Simulation summary

ZnRh$_{3}$Mn$_{2}$ (space group Cmmm) by r2SCAN -> resistivity–mean free path product along the worst axis 29.5 ×10⁻¹⁶ Ω m²
C36 Laves phase Cr$_{2}$Ti by r2SCAN -> resistivity–mean free path product along the worst axis 18.2 ×10⁻¹⁶ Ω m²
Sc4CoNi2Pd (space group R-3m) by r2SCAN -> resistivity–mean free path product along the worst axis 38.0 ×10⁻¹⁶ Ω m²
IrCuIn2 (space group Amm2) by r2SCAN -> resistivity–mean free path product along the worst axis 23.3 ×10⁻¹⁶ Ω m²
Au$_{3}$CuPd$_{4}$ (space group I4/mmm) by r2SCAN -> resistivity–mean free path product along the worst axis 12.1 ×10⁻¹⁶ Ω m²
ZrCr$_{2}$Te$_{4}$ (space group C2/m) by r2SCAN+rVV10 -> resistivity–mean free path product along the worst axis 128 ×10⁻¹⁶ Ω m², spin polarisation of the current 55 %
ZnAg$_{4}$F$_{7}$ (space group C2/m) by r2SCAN -> resistivity–mean free path product along the worst axis 692 ×10⁻¹⁶ Ω m², spin polarisation of the current -97 %
In2Ga7 (space group P-31m) by r2SCAN -> resistivity–mean free path product along the worst axis 9.52 ×10⁻¹⁶ Ω m²
Sr2PtSn3 (space group Cm) by r2SCAN -> resistivity–mean free path product along the worst axis 63.6 ×10⁻¹⁶ Ω m²
Ga$_{3}$NiY$_{2}$ (space group P3m1) by r2SCAN -> resistivity–mean free path product along the worst axis 36.7 ×10⁻¹⁶ Ω m²
Ga$_{4}$Ni$_{7}$La$_{3}$ (space group C2/m) by r2SCAN -> resistivity–mean free path product along the worst axis 34.7 ×10⁻¹⁶ Ω m²
Ca2Ga3Al (space group Cm) by r2SCAN -> resistivity–mean free path product along the worst axis 38.0 ×10⁻¹⁶ Ω m²
Ni$_{9}$Ti$_{2}$Ge (space group P4/mmm) by r2SCAN -> resistivity–mean free path product along the worst axis 91.8 ×10⁻¹⁶ Ω m²
BaCa3Rh (space group P63/mmc) by r2SCAN -> resistivity–mean free path product along the worst axis 63.2 ×10⁻¹⁶ Ω m², spin polarisation of the current -20 %
SrRh6SiP3 (space group P-6m2) by r2SCAN -> resistivity–mean free path product along the worst axis 20.7 ×10⁻¹⁶ Ω m²
RhVTa (space group P4mm) by r2SCAN -> resistivity–mean free path product along the worst axis 55.9 ×10⁻¹⁶ Ω m²